CuAu-ordered GaP$_{0.5}$As$_{0.5}$
functional: DFT (PBE)
elastic stiffness c33: 112.1 GPa
elastic stiffness c44: 57.36 GPa
Poisson's ratio (Voigt–Reuss–Hill average): 0.226
estimated Vickers hardness (empirical correlation): 6.936 GPa
polycrystalline longitudinal elastic wave velocity v$_l$: 5.323 km/s
polycrystalline shear wave velocity: 3.167 km/s

hexagonal titanium diboride, shear strain of +1.12% between the [0001] and [1$\bar{1}$00] directions
functional: DFT (PBE)
lowest Γ-point phonon frequency excluding acoustic modes (imaginary reported as negative): 500.9 cm-1

HfW$_2$TiO$_8$ (Cmmm, #65), ε_[001] = -0.5%, uniaxial
functional: r2SCAN meta-GGA
calculated energy band gap: 0.00 eV

GeTiO$_4$ (P$\bar{4}$m2, #115)
functional: DFT (PBEsol)
remark: doubtful
harmonic average of the effective mass of holes over crystal directions: 1.717 m_0

Fe$_{14}$CoNi (Cmmm, #65)
functional: DFT (PBEsol)
cell length a: 5.592 angstrom
cell length b: 7.924 angstrom
unit cell dimension c: 7.910 angstrom
density ρ: 8.523 g/cm³
mean nearest-neighbour distance: 2.416 angstrom
minimum first-shell distance around Co: 2.406 angstrom

ordered Cd$_{0.5}$Zn$_{0.5}$Cl$_2$ (I$\bar{4}$, #82)
functional: DFT (PBEsol)
elastic stiffness c13: 9.49 GPa
elastic stiffness c33: 17.50 GPa
elastic stiffness c44: 7.51 GPa

Ruddlesden-Popper Sr2SnO4 (I4/mmm), +1% biaxial strain in the (001) plane
functional: PBEsol+D3
effective mass of electrons: 0.35 m_0

YPdGaO$_4$ (I4mm, #107)
functional: DFT (PBE)
atomic volume: 13.6 A^3/atom

PtNiGeSi (Pmn21)
functional: r2SCAN meta-GGA
total DOS at the Fermi energy: 0.285 states/eV per atom

Al$_5$GaP$_6$ (P31m, #157)
functional: DFT (PBE)
density ρ: 2.587 g/cm³
mean nearest-neighbour distance: 2.382 angstrom
cell length a: 6.732 angstrom
unit cell dimension c: 6.386 angstrom
⟨d$_{NN}$⟩ (P site, 4-fold coordination): 2.385 angstrom

barium metatitanate (I4/m, #87), biaxially strained by +2% in the (001) plane, cell otherwise fixed
functional: r2SCAN meta-GGA
remark: doubtful
effective mass of electrons: 3.12 m_0
observed: unstrained BaTiO3 (phase not stated): electron mass = 10 m_e (smallest effective mass, slightly oxygen-deficient)

Pb2ZnF6 (I4/mmm), at 7.5 GPa
functional: r2SCAN+rVV10
atomic volume: 12.5 A^3/atom

Pb$_2$TiMnO$_6$ (P4/mmm, #123)
functional: PET-OMat-S (machine-learned potential)
Voigt–Reuss–Hill shear modulus: 83.49 GPa
aggregate Young's modulus Y (VRH): 211.9 GPa
elastic stiffness c11: 237.4 GPa
elastic stiffness c12: 107.7 GPa
elastic stiffness c13: 104.9 GPa
elastic stiffness c33: 266.8 GPa

TaN (P63mc)
functional: DFT (PBE)
density of states N(E) averaged over approximately E$_F$ ± 0.2 eV: 0.207 states/eV per atom

As$_4$P$_3$Br$_3$, 2D form, uniaxial strain of -1.2% parallel to the shortest primitive vector
functional: HSE06@PBE
calculated lowest direct band-gap energy E$_{dir}$: 1.688 eV

Sb₂SSeTe (R3m)
functional: PBE+D3(BJ)
harmonic average of the effective mass of holes over crystal directions: 0.192 m_0
Voigt–Reuss–Hill shear modulus: 26.06 GPa
aggregate Young's modulus Y (VRH): 64.65 GPa
elastic stiffness c11: 92.18 GPa
elastic stiffness c12: 25.84 GPa